C diffusion along the Σ3 (112)[1-10] symmetric tilt grain boundary in bcc W by DFT-r2SCAN (remark: this method missed its lab check) → activation energy including any defect formation (along [1-10]) 2.50 eV, activation energy including any defect formation (along [11-1]) 2.72 eV, activation energy in the easiest direction minus the bulk's 0.89 eV, activation energy in the easiest direction minus the bulk's, plus the segregation energy -0.80 eV
elementary step SiCl3N(CH3)2* → SiCl2N(CH3)2* + Cl* on Si-terminated MoSi2(10-11) (hexagonal phase) by RPBE//rev-vdW-DF2 (remark: the saddle is mainly another motion than the bond's breaking) → energy of the transition state relative to the gas-phase reactant 1.56 eV
amorphous In-Zn oxide (In:Zn = 1:3), Zn atom (bonded to 3 O; to 4 O without the defect; 1.61 Å from the defect) at an O vacancy (charge 0; the missing O was bonded to 2 In and 1 Zn; nearest metals Zn at 1.6 Å, In at 1.9 Å, In at 2.3 Å, Zn at 2.7 Å and Zn at 3.1 Å) by DFT-r2SCAN (remark: such values missed their lab check; a learned potential made the glass; it may ionize in a larger cell) → quadrupole coupling C_Q of ⁶⁷Zn -21.6 MHz, field-gradient asymmetry η 0.25
amorphous mixed oxide of indium, gallium and zinc in the atomic proportions 1:3:2, O atom (bonded to 2 Ga and 1 Zn; 3.62 Å from the defect) at an O vacancy holding two H (charge +2; as one H on metal and a hydroxyl; the missing O was bonded to 2 Ga and 1 Zn; nearest metals Ga at 1.9 Å, Ga at 2.0 Å, Zn at 2.9 Å, Ga at 3.3 Å and Ga at 3.3 Å) by HSE06 on r2SCAN geometries (remark: such values missed their lab check; a learned potential made the glass) → quadrupole coupling C_Q of ¹⁷O 6.12 MHz
monoclinic HfO2, Ti incorporated on the Hf sublattice, M_tot = 1 μ_B at q = -1, M_tot = 2 μ_B at q = -2 by DD-r2SCAN (remark: such values missed their lab check) → vertical photoionization energy (electron release from charge -2) 1.89 eV
5-layer stack of H-MoTe2 in AbA BcB CaC AbA BcB stacking, anion positions in capital letters, lowest atomic plane first by DFT (LDA) (remark: not checked against measurements; the LDA lacks long-range dispersion) → interlayer binding energy (per interface) 13.65 meV/Å²
polar orthorhombic (Pca21) ZrO2 with Y on 9.38% of the cation sites and V on 9.38% of the cation sites, zero external stress, random alloy modelled by one Zr26Y3V3O64 SQS by r2SCAN+rVV10 (remark: the polar phase is strongly distorted) → mean Born effective charge of Y 4.07 e, mean Born effective charge of Zr 5.43 e, mean Born effective charge of V 5.57 e, mean Born effective charge of O -2.66 e
gaseous Si(allyl)Cl3, name: (allyl)trichlorosilane by ωB97M-V//ωB97X-D3(BJ) → change in the cation's energy on relaxing from the neutral's geometry -0.53 eV